Computed values

Crystal  Symmetry  Case  Theory  Result
Ga₅Sn  #65  -  r2SCAN  formation energy 0.18 eV per atom
Ga₄Sr  #139  -  r2SCAN  density of states within about 0.2 eV of the Fermi level 0.189 states/eV per atom
BaCuSn  P-6m2  on the lattice of BaAuSn  PBEsol  density of states within about 0.2 eV of the Fermi level 0.558 states/eV per atom; mean Fermi velocity 4.252 10⁵ m/s
Cu2ZnGeTe3S  Cm  +2.4% uniaxial strain along [010]  PET-OMAD-S (machine-learned potential)  volume 24.6 Å³ per atom